Simulation summary

Formula & Symmetry & Functional & Atomic volume [Å³ per atom] \\
\hline
YTlGeI6 & P312 & SOGGA11-X & 45.0 \\
SnSiO4 & P2221 & DFT (PBEsol) & 17.8 \\